DFT results

1. Cd1 Mg1 O4 Zn2 (space group No. 160): N12 hole mass (harmonic mean over directions) 0.755 m_e
2. Hf2 In3 Ir3 Mg3 Zr1 (space group No. 44): HLE17 (remark: doubtful) hole mass (harmonic mean over directions) 0.605 m_e
3. As1 Br1 Ca1 Mg1 (space group No. 129): TASK hole mass (harmonic mean over directions) 0.993 m_e
4. Sc4Ga3N7 (space group R-3m): vdW-DF2 hole mass (harmonic mean over directions) 0.579 m_e
5. Be4ZnS5 (space group R3m): r²SCAN hole mass (harmonic mean over directions) 0.617 m_e
6. Ga1 Nb1 O4 (space group No. 216): PBEsol (remark: doubtful) hole mass (harmonic mean over directions) 3.712 m_e
7. Mg3 O5 Zn2 (space group No. 12): r2SCAN+D4 (remark: doubtful) hole mass (harmonic mean over directions) 1.007 m_e
8. CdHg2ZnS4 (space group R3m): PBEsol (remark: doubtful: the gap is so narrow that the bands may be inverted) hole mass (harmonic mean over directions) 0.090 m_e